Computed values

aluminium nitride (AlN) in P6$_3$mc, No. 186, ordered alloy with B on 1 of 8 Al sites, wurtzite phase, neutral Al$_7$BN$_8$ cell with P3m1 symmetry, under uniaxial tensile stress in the [0001] direction | r²SCAN (remark: past the peak, where the crystal may have given way) | interatomic distance of the most elongated B-N neighbor pair at 9.1% strain in tension 2.276 Å
boron nitride (BN) in F$\bar{4}$3m, No. 216, under (111)[11$\bar{2}$] shear, all other stress components relaxed | r²SCAN | interatomic distance of the most elongated B-N neighbor pair at 32.4% applied shear strain 1.736 Å